{"compound": "amorphous oxide of Ga and Zn in the atomic ratio 5:1", "system": "O atom (neighbours Ga at 1.85 Å (which has 4 O), Ga at 1.85 Å (4 O), Ga at 1.89 Å (5 O)), pristine structure from quench run 8, 1 eV line broadening, absolute energy scale set by the measured peak of ZnO", "method": "r2SCAN with half a core hole", "remark": "not checked against measurements; a learned potential made the glass", "O K-edge absorption cross section at the 1st of 3 peaks [Mb]": 1.15, "peak absorption cross section at the oxygen K edge (2nd peak out of 3) [Mb]": 1.32, "σ_abs at the 3rd of 3 O K-edge peaks [Mb]": 0.64}
{"compound": "a free-standing (110) film of 6 cation layers cut from tetragonal (P42/nmc) ZrO2", "system": "indexed on a 3.6 × 3.6 × 5.2 Å cell, with 2 × (O replaced by 2 F) on each face per 26 Å² cell", "method": "PBEsol on r2SCAN+rVV10 geometries", "remark": "not checked against measurements; the bare film is only metastable; it may have no barrier to the lower form; only metastable", "substitution energy per O replaced with 2 F, relative to the clean slab, with HF as reactant and H₂O as by-product (negative if exothermic) [eV]": -2.524}
{"compound": "bond cleavage in SiH₂I₂* giving SiH₂I* + I* on Si-terminated C54-TiSi₂(111) after preadsorption of 10.3 Cl atoms nm⁻²", "system": "A = 1.36 nm²", "method": "harmonic transition-state theory on RPBE//rev-vdW-DF2", "remark": "the layer has a lower arrangement that the search missed; the barrier may be too high, as the path starts above the reactants' lowest state; the surface itself rearranges; counts from the reactant's rearranged layer; the top may be too high, as its layer is in a higher form than the reactant's; may include a further rebuilding of the surface; no saddle was found on the path", "log10 of the reactive sticking coefficient at 300 °C, neglecting site blocking by the layer": -33.1}
{"compound": "Co substituting for Ni at the Σ3 (111)[11̄0] symmetric tilt grain boundary in CsCl-type NiAl", "system": "solute coverage of 1.76 nm⁻²", "method": "PBEsol + Landauer transport", "remark": "the same calculation in r2SCAN missed its lab check on pure metals' clean boundaries; what a magnetic solute adds depends strongly on the functional; the functionals differ on the solute's moment; may not be converged; its magnetic state is unsure", "RA of the spin-up channel alone [fΩ m²]": 1.46, "specific resistance of the spin-down channel [fΩ m²]": 1.46}
{"compound": "amorphous HfAl2O5", "system": "reaction Hf-O + NH3 → Hf-NH2 + H-O of one molecule with one Hf-O bond, at one 2 Å bond picked as typical, with the attacked Hf bonded to 7 O, and the leaving O to 1 Al and 2 Hf at angles of 103° and 121° to the bond", "method": "transition-state theory on r2SCAN+rVV10", "remark": "not checked against measurements; a learned potential made the glass; other bonds change too; may be several orders of magnitude too high; the search is unsure in glasses with a metal; the attacked bond doesn't fully break; no tunnelling or back reaction", "log10(k/s⁻¹) at 25 °C, with the molecule already next to the bond": -14.5, "base-10 logarithm of the per-bond reaction rate in s⁻¹ under equilibrium with the gas phase (p = 1 bar, T = 25 °C)": -36.5}
{"compound": "Fe_Ga defect near the interface of SiO₂ with the polar faces of GaN", "system": "3.2 Å deep in GaN, interface 1, Ga-face (0001) GaN/SiO₂", "method": "r2SCAN meta-GGA", "remark": "one site in one model; shallow levels aren't counted", "stable charge state at the VBM of GaN [e]": 0.00, "stable defect charge state at E_F = E_C of GaN [e]": -1}
{"compound": "TiN(100) (clean surface)", "system": "surface Ti atom (bonded to 5 N, and to Br of the adsorbate; 0.1 Å above the adsorbate-free surface's top heavy atom; one of 2 alike) beside reacted Br2 (split into 2 × Br (on Ti)), adsorbed at a surface density of 0.86 × 10¹⁴ per cm²", "method": "r2SCAN on r2SCAN+rVV10 geometries", "remark": "other products may be lower", "Bader charge on Ti in the ground state [e]": 1.91, "final-state Bader charge of Ti, including the core-hole charge [e]": 1.53}
{"compound": "amorphous In-Ga-Zn oxide (In:Ga:Zn = 1:1:2)", "system": "In atom (neighbours O at 2.04, 2.05, 2.07 and 2.14 Å; nearest metal Zn at 3.03 Å; 2.16 Å from the defect) at an O vacancy (charge +2; the missing O was bonded to 1 In, 1 Ga and 1 Zn; nearest metals In at 2.2 Å, Ga at 2.3 Å, Zn at 2.4 Å, Zn at 3.2 Å and Zn at 3.3 Å)", "method": "LAK ΔSCF on r2SCAN geometries", "remark": "not checked against measurements; a learned potential made the glass; without the cell's charged background, about 0.2 eV higher per unit of positive charge", "XPS chemical shift ΔE_b of the In 3d level relative to its mean in the defect-free film [eV]": 0.83}